First-principles data

With r2SCAN shifted to the HSE06 gap, we obtain for CaAgScSe3 in P21/m a refractive index at long wavelengths of 2.76, an electronic permittivity of 7.62, a refractive index at 589 nm of 3.14, a birefringence at long wavelengths of 0.041, a birefringence at 589 nm of 0.170 and an onset of direct absorption at 1 per μm of 2.08 eV.